Simulation summary

We ran r²SCAN+U on Ag2NiO2 (R-3m) and found that its magnetic moment is 0.00 μB/atom.

When Hf8CdAl2PbN5 (P3m1) is calculated with DFT (PBEsol), the magnetic moment is 0.00 μB/atom.

When Ni3ZnSi4As (C2/c) is calculated with r2SCAN meta-GGA, the magnetic moment is 0.00 μB/atom.

We ran r2SCAN meta-GGA on NaZnAl13Te20 (P1) and found that its magnetic moment is 0.00 μB/atom.

When Na2ZnGeTe4 (I-4) is calculated with r2SCAN meta-GGA, the magnetic moment is 0.00 μB/atom.

We ran r2SCAN meta-GGA on Lu7ScHf6N14 (R-3) and found that its magnetic moment is 0.00 μB/atom.

When CaSn3 (R-3m) is calculated with r2SCAN meta-GGA, the magnetic moment is 0.00 μB/atom.

We ran r2SCAN meta-GGA on Lu7SnW11SbO48 (P1) and found that its magnetic moment is 0.00 μB/atom.

We ran r2SCAN meta-GGA on NaBa3Cu5Ag (P2_1/m) and found that its magnetic moment is 0.00 μB/atom.

When ScHfCo2Si2 (Pmn21) is calculated with r2SCAN meta-GGA, the magnetic moment is 0.00 μB/atom.

When CdBe7Ge7SiN16 (P1) is calculated with r²SCANh, the magnetic moment is 0.00 μB/atom.

We ran HSE06 hybrid DFT on rock-salt RbI and found that its magnetic moment is 0.00 μB/atom.